DFT results

[r2SCAN+rVV10] Sr3Bi2Te2S4 in R-3m, (0001) surface: specific surface energy = 0.15 J/m2
[DFT (r2SCAN)] LiBaSb in P6_3/mmc, (10-13) surface (remark: perhaps lowered by a distortion): specific surface energy = 0.61 J/m2
[DFT (r2SCAN)] Sr2Rh3Ge in R-3m, (0001) surface: specific surface energy = 0.96 J/m2
[DFT (r2SCAN)] PbCu2HgSeS3 in Cm, (110) surface: specific surface energy = 0.31 J/m2
[DFT (r2SCAN)] Be2PbSiP4 in I-4, (100) surface: specific surface energy = 0.95 J/m2
[DFT (r2SCAN)] Ti6ON2 in P4_2/mnm, (113) surface: specific surface energy = 2.27 J/m2
[r2SCAN+U] MgNiO2 in P4/mmm, (110) surface: specific surface energy = 1.12 J/m2
[DFT (r2SCAN)] La3Ga4 in R-3, (14-50) surface: specific surface energy = 0.83 J/m2